When 4H-ZnS in P63mc is calculated with HSE06 with independent particles, the Abbe number ν_d calculated with HSE06 bands is 20.1, the electronic contribution to the relative permittivity from HSE06 bands at the independent-particle level is 4.94 and the absorption coefficient α at λ = 193 nm from the HSE06 band structure is 78.74 per μm. As measured, ZnS (phase not stated) has an electronic permittivity of 5.13 (square of refractive index).
We ran HSE06 with independent particles on Ba2AgF8 in Immm, No. 71 and found that its Abbe number ν_d calculated with HSE06 bands is 11.2, its electronic contribution to the relative permittivity from HSE06 bands at the independent-particle level is 2.97 and its absorption coefficient α at λ = 193 nm from the HSE06 band structure is 46.30 per μm.
We ran HSE06 with independent particles on LuYO3 in P6_3/mmc, No. 194 and found that its Abbe number ν_d calculated with HSE06 bands is 47.1, its electronic contribution to the relative permittivity from HSE06 bands at the independent-particle level is 3.50 and its absorption coefficient α at λ = 193 nm from the HSE06 band structure is 5.72 per μm.
When ZrOS in Pnma, No. 62 is calculated with HSE06 with independent particles, the Abbe number ν_d calculated with HSE06 bands is 14.5, the electronic contribution to the relative permittivity from HSE06 bands at the independent-particle level is 7.11 and the absorption coefficient α at λ = 193 nm from the HSE06 band structure is 137.75 per μm.
When BaCrTeO6 in C2 is calculated with HSE06 with independent particles, the Abbe number ν_d calculated with HSE06 bands is 17.5, the electronic contribution to the relative permittivity from HSE06 bands at the independent-particle level is 3.68 and the absorption coefficient α at λ = 193 nm from the HSE06 band structure is 52.86 per μm.